Calculations on orthorhombic SnH₃Cl in #36 with TASK yield an electron effective mass m* of 0.64 mₑ. Calculations on monoclinic Mg₄CdHgBe₂Se₈ in #6 with DFT-r2SCAN yield a D_calc of 4.471 g cm⁻³, a mean NN distance of 2.455 Å, a lattice parameter a of 7.069 Å, a lattice parameter b of 4.084 Å, a unit-cell parameter c of 13.84 Å and a conventional unit cell angle β of 99.82 °. With BEEF-vdW, we obtain for orthorhombic Al₄Sb₃Se in #65 (on the lattice of Sc4Sb3Se) a D(E) averaged from about 0.2 eV below to about 0.2 eV above E_F of 0.480 states/eV per atom. With DD-r2SCANH, we obtain for monoclinic C₁₈H₁₀Cl₂As₂ in #14 a calculated minimum direct band gap of 4.517 eV.